Calculated properties

crystal & space group & system & experiment & method & result \\
\hline
O$_{6}$PbSeSr & P312 & keeping the SrPbTeO$_{6}$ lattice & - & r2SCAN & calculated smallest direct gap 1.634 eV \\
ScAlN2 & P-4m2 & at 4 GPa & - & vdW-DF2 & calculated smallest direct gap 3.017 eV \\
SrSe & P63/mmc & - & SrSe (phase not stated): smallest direct gap 4.47 eV (2 K, at X) & GLLB-SC & calculated smallest direct gap 4.863 eV \\
BrINbS$_{2}$ & P$\bar{1}$ & keeping the NbSe$_{2}$IBr lattice & - & optB86b-vdW & calculated smallest direct gap 1.364 eV \\
rocksalt barium telluride & Fm$\bar{3}$m & biaxially strained by +3% in the (110) plane & - & GW (G₀W₀@PBE) & calculated smallest direct gap 2.853 eV \\
AlBP$_{2}$ & R3m & - & - & mBJ & calculated smallest direct gap 2.206 eV \\
B$_{2}$CaGeO$_{6}$ & R$\bar{3}$ & - & - & HSE06 & calculated smallest direct gap 6.976 eV \\
calcium zinc arsenide CaZn$_{2}$As$_{2}$ & P$\bar{3}$m1 & - & - & r2SCAN & calculated smallest direct gap 0.913 eV \\
AlHI & Immm & - & - & HSE06 & calculated smallest direct gap 1.396 eV \\
orthorhombic silicon disulfide & - & - & - & HSE06+D3 & calculated smallest direct gap 4.502 eV \\
LiLa2CuO2Se2 & P-4m2 & - & - & HSE06 & calculated smallest direct gap 3.068 eV; direction-averaged hole mass m$_{h}$ (harmonic mean) 0.611 m_0 \\
beryllium copper aluminum telluride Be$_{2}$CuAlTe$_{4}$ & I$\bar{4}$2m & pressurized to 3 GPa & - & HISS & calculated smallest direct gap 2.649 eV \\